Measurements on InP (F-43m) find a surface energy of 0.86 J/m² (single crystal, (110) face, indentation bend fracture). When a (100)-oriented surface of rocksalt indium monophosphide is calculated with r2SCAN, the surface energy is 0.48 J/m2.
When the (21-30) surface of MnZnGa (P63/mmc) is calculated with r2SCAN, the surface energy is 1.05 J/m2.
We ran r2SCAN on a (100)-oriented surface of Ga3Co2La3 (C2/m) (without spin polarization) and found that its surface energy is 0.74 J/m2.
When a (112)-oriented surface of Fe3Mn2 (C2/c) is calculated with r2SCAN, the surface energy is 1.93 J/m2.
We ran r2SCAN on the (010) surface of NdTa2O6F (Imma) and found that its surface energy is 1.14 J/m2.
We ran r2SCAN on a (210)-oriented surface of WSi (P213) and found that its surface energy is 2.53 J/m2.
We ran r2SCAN on a (10-10)-oriented surface of MoHfP (P-62m) and found that its surface energy is 2.38 J/m2.
When the (021) surface of Pb4Zr3TiO12 (Pm) is calculated with r2SCAN, the surface energy is 0.99 J/m2.
When the (0001) surface of beta-As2Te3 (R-3m) is calculated with r2SCAN+rVV10, the surface energy is 0.18 J/m2.
In experiments on GaP (zinc-blende, F-43m), the surface energy is 1.9 J/m² ((110) face). We ran r2SCAN on a (311)-oriented surface of rocksalt gallium monophosphide (Fm-3m) (remark: perhaps lowered by a distortion) and found that its surface energy is 0.17 J/m2.
We ran r2SCAN on the (001) surface of Rb2Mg2S3 (C2/m) and found that its surface energy is 0.21 J/m2.
We ran r2SCAN+rVV10 on a (211)-oriented surface of ZnCuAgGeTe4 (I-4) and found that its surface energy is 0.47 J/m2.
When a (110)-oriented surface of HoNaCl4 (P2/c) is calculated with r2SCAN+rVV10, the surface energy is 0.29 J/m2.
We ran r2SCAN on a (311)-oriented surface of c-titanium disulphide and found that its surface energy is 0.59 J/m2.
We ran r2SCAN on the (101) surface of ScTi2Ga4 (I4/mmm) and found that its surface energy is 1.46 J/m2.
When the (100) surface of Ti6Ga2N (P4/mmm) is calculated with r2SCAN, the surface energy is 1.81 J/m2.